Relaxed structures from a DFT study of interstitial F in amorphous In-Zn oxide (In:Zn = 5:1)

They can include metastable forms and reference structures, such as a clean host or a free molecule. Learned potentials proposed many of the starting structures, and made any amorphous part.

A periodic cell (In60O102Zn12), relaxed in r2SCAN:
174
Lattice="13.2563 0 0 0 13.2563 0 0 0 13.2563" pbc="T T T"
In 7.988 5.391 0.009
O 2.321 1.97 0.128
Zn 6.15 2.987 0.09
O 3.059 12.401 0.103
In 11.851 6.149 0.197
O 9.95 1.517 0.295
In 1.508 8.31 0.471
In 1.069 3.672 0.748
O 10.673 11.97 0.685
O 7.316 7.261 0.843
In 11.827 0.703 0.945
In 4.043 5.536 0.872
O 11.264 8.168 0.888
O 3.016 9.8 0.935
In 4.114 0.845 1.017
O 9.811 5.904 1.041
O 0.048 9.948 0.976
O 7.772 3.563 1.146
Zn 9.248 8.062 1.118
O 0.526 13.069 1.139
In 1.57 11.319 1.355
O 3.022 7.182 1.639
In 6.438 11.055 1.624
O 13.08 2.31 1.853
O 5.075 2.63 1.893
O 13.098 5.17 1.969
In 9.31 2.341 2.123
O 2.514 4.376 2.18
O 5.272 12.708 2.312
O 5.381 5.53 2.431
O 0.804 7.926 2.628
Zn 1.519 6.071 2.679
In 12.208 8.778 2.708
In 3.588 8.978 2.729
O 10.682 0.738 2.838
O 2.954 1.083 2.795
In 6.615 7.186 2.826
O 7.947 11.869 2.813
In 10.05 11.888 2.846
In 6.601 3.784 2.934
O 5.688 9.37 2.886
In 0.91 0.795 3.017
O 10.497 9.895 3.024
In 9.666 5.844 3.142
O 8.65 7.83 3.052
O 10.352 3.843 3.186
O 2.535 11.061 3.223
In 3.605 3.089 3.329
In 12.395 3.691 3.318
O 7.732 2.014 3.452
O 12.938 12.43 3.655
In 6.886 0.169 3.771
O 7.706 5.402 3.808
O 11.212 7.136 3.961
In 3.861 12.599 3.989
O 13.155 1.962 4.533
Zn 1.078 8.007 4.636
O 2.912 8.675 4.62
In 9.68 8.762 4.625
O 5.269 3.873 4.662
O 1.942 6.106 4.663
O 13.027 9.486 4.707
In 1.018 11.228 4.732
In 11.611 0.419 4.841
O 5.72 7.345 4.754
O 5.081 0.801 4.943
O 10.291 12.088 4.942
O 2.074 13.058 4.988
O 5.399 11.474 5.06
O 2.649 2.869 5.248
O 12.663 4.62 5.234
In 5.896 9.472 5.166
In 6.539 5.452 5.627
In 3.69 7.003 5.58
O 7.857 0.022 5.672
O 7.958 9.63 5.673
In 1.425 4.465 5.925
In 11.674 6.367 5.917
In 1.262 1.287 6.149
In 4.691 2.509 6.106
O 8.029 3.887 6.174
O 9.696 6.975 6.176
O 10.651 1.838 6.268
In 8.964 11.461 6.393
O 10.429 9.6 6.514
In 8.375 1.891 6.587
Zn 11.892 3.325 6.673
O 4.465 8.759 6.745
O 1.347 10.585 6.703
In 5.91 12.796 6.712
O 12.806 13.19 6.667
O 13.089 7.603 6.802
In 12.53 9.664 6.819
O 4.8 5.823 6.885
O 6.292 1.631 7.228
O 0.511 2.964 7.296
In 9.032 5.218 7.341
O 2.201 5.733 7.349
O 7.361 6.576 7.252
O 11.117 4.899 7.525
In 8.823 8.361 7.586
O 2.121 0.541 7.947
O 3.971 3.041 7.94
In 3.096 10.014 7.902
O 7.375 11.86 7.899
In 11.193 0.596 7.97
O 4.587 11.656 7.971
Zn 0.809 12.147 7.963
In 5.659 7.608 8.118
O 10.101 12.037 8.17
In 0.937 6.91 8.476
O 7.096 9.016 8.482
O 9.203 1.375 8.56
In 3.766 4.99 8.616
O 12.669 10.705 8.657
In 5.72 2.508 9.123
O 7.482 3.636 9.066
O 1.722 8.695 9.106
In 1.147 1.937 9.162
O 9.231 6.129 9.224
O 9.892 8.868 9.334
In 6.081 10.657 9.3
O 2.138 11.373 9.305
O 12.611 0.845 9.424
O 4.529 9.092 9.413
In 8.487 12.806 9.471
In 3.621 12.868 9.506
O 5.436 6.105 9.582
O 13.034 5.871 9.748
In 10.823 10.655 9.682
O 5.486 0.608 9.761
In 11.079 5.333 9.849
O 2.589 6.143 10.029
In 7.407 5.499 10.097
O 10.898 3.306 10.268
In 8.918 2.665 10.388
O 4.488 3.765 10.408
In 0.709 10.235 10.452
O 7.723 11.145 10.504
In 3.251 8.033 10.627
O 2.489 0.949 10.697
O 1.195 3.319 10.657
O 10.308 12.382 10.934
O 4.86 11.661 10.954
Zn 12.128 13.066 11.008
O 8.056 0.879 11.14
In 9.489 7.941 11.127
O 11.967 9.694 11.198
Zn 12.371 2.883 11.418
In 1.07 5.371 11.355
Zn 4.738 5.483 11.379
O 7.588 7.097 11.478
Zn 6.099 0.037 11.588
In 3.216 2.737 11.648
O 8.215 4.232 11.582
O 10.76 6.415 11.634
O 0.324 11.936 11.626
O 2.223 9.432 11.796
O 4.394 7.24 12.223
O 12.644 1.214 12.303
Zn 7.656 10.467 12.261
In 1.387 0.282 12.424
In 3.947 10.633 12.471
O 5.145 1.536 12.557
O 12.834 4.348 12.612
O 2.69 4.651 12.67
O 0.492 6.921 12.683
Zn 6.163 7.9 12.667
O 9.244 9.383 12.732
In 9.162 13.055 12.674
O 5.742 4.849 12.925
O 5.914 9.861 13.131
In 11.426 10.095 13.14
O 7.288 12.248 13.165
